First-principles data

MnRh4Sn2 (space group R-3m) / r²SCAN / computed energy gap: 0.00 eV
TlCu2IBr2 (space group P21/m) / r2SCAN+rVV10 / computed energy gap: 2.22 eV